DFT (r2SCAN) predicts that MoNiAs (space group Pnma) has an electric field gradient Vzz at Mo of -5.30 ×10²¹ V/m², an EFG asymmetry (Mo) of 0.05, a size of the Mo NMR quadrupolar coupling CQ of 2.82 MHz, a highest Mo NQR frequency of 0.845 MHz, an electric field gradient Vzz at Ni of 2.14 ×10²¹ V/m² and an EFG asymmetry (Ni) of 0.56.

r²SCAN+rVV10 gives Ba2Pd3InSb4 (space group P-4m2) a n(Ba 5p) per atom summed over filled states of 6.0, a Ba 5p-band center vs. EF (occupied states) of -13.78 eV, a n(Pd 4d) per atom summed over filled states of 9.4, a Pd 4d-band center vs. EF (occupied states) of -3.12 eV, a n(In 5s) per atom summed over filled states of 1.2 and an In 5s-band center vs. EF (occupied states) of -6.28 eV.

DFT (r2SCAN) gives CaAg3Al (space group P63/mmc) a mean atoms-in-molecules (AIM) charge on Ca of 1.45 e, a mean atoms-in-molecules (AIM) charge on Ag of -0.90 e and a mean atoms-in-molecules (AIM) charge on Al of 1.26 e.

DFT (r2SCAN) gives CaAuZnGe2 (space group I-4m2) a ΔEf of -0.45 eV/atom.

r²SCAN+rVV10 predicts that Sc2SbTe (space group R3m) has an electric field gradient Vzz at Sb of 2.29 ×10²¹ V/m², an EFG asymmetry (Sb) of 0.00, a size of the Sb NMR quadrupolar coupling CQ of 30.1 MHz, a highest Sb NQR frequency of 9.02 MHz, an electric field gradient Vzz at Te of 1.89 ×10²¹ V/m² and an EFG asymmetry (Te) of 0.00.

DFT (r2SCAN) predicts that PuB2C (space group R-3m) has a DOS(EF) (with SOC) of 0.60 per eV per atom.

DFT (r2SCAN) predicts that Sc3HfAg2 (space group P4/mmm) has an intraband plasma frequency of 3.11 eV, a r.m.s. Fermi speed of 2.92 ×10⁵ m/s, a bulk resistivity × electron mean free path of 16.8 ×10⁻¹⁶ Ω m², a minimum plasma energy ħω_p of 2.17 eV, a maximum plasma energy ħω_p of 3.48 eV and a figure of merit ρλ along the optimal transport axis of 14.0 ×10⁻¹⁶ Ω m².

hybrid DFT (HSE06) predicts that NaMnBrCl2 (space group Cmcm) has a calculated E_gap of 4.80 eV.

DFT (r2SCAN) gives Mg3In2Sn4 (space group C2/m) a reflectivity for light of wavelength 450 nm of 83 %, a reflectivity for light of wavelength 550 nm of 82 %, a reflectivity for light of wavelength 633 nm of 82 % and a reflectivity for light of wavelength 650 nm of 82 %.

DFT (r2SCAN) gives LaPt4Ag (space group F-43m) a bulk modulus of 170 GPa.

r²SCAN+rVV10 gives C15H10BrFO2S (space group P-1) an E_hull of 273 meV atom⁻¹, a cohesive energy of 5.14 eV/atom and a crystal density of 1.84 g cm⁻³.

hybrid DFT (HSE06) predicts that CsCeFeS3 (space group P21/m) has a calculated minimum direct band gap of 2.34 eV.

DFT (r2SCAN) predicts that Y4Cu7O16 (space group P-1) has a valence band effective density of states Nv at room temperature of 2.2e+20 per cm³, a ΔE to next VB (same spin) of 0.19 eV and an energy separation between the spin-up and spin-down valence-band maxima of 0.08 eV.

DFT (r2SCAN) predicts that YMg3Ru (space group P21/m) has a ΔEf of -0.13 eV/atom.

r²SCAN+U shifted to the HSE06 gap gives CaCrTi(PO4)3 (space group R3c) a direct optical absorption onset E_onset at 1 μm⁻¹ of 3.95 eV, a calculated excess of the optical onset over the energy gap of 0.05 eV, a direct optical absorption onset E_onset at 10 μm⁻¹ of 4.98 eV, a direct contribution to the absorption coefficient at 589 nm of 0.00 per μm and a theoretical maximum power conversion efficiency of a 0.5 μm thick solar cell from direct absorption of 0.0 %.

DFT (r2SCAN) gives AgHg6F12 (space group R-3) a Re(ε) at 633 nm of 1.5 and an imaginary part of the dielectric function at 633 nm of 0.43.